DFT results

Calculations on interstitial Ar in ZrO2 (P42/nmc) with DFT (r2SCAN) yield a r_min(Ar–Zr), charge state q = +4 of 2.43 angstrom, a r_min(Ar–O), charge state q = +2 of 2.34 angstrom and a r_min(Ar–O), charge state q = -1 of 2.41 angstrom.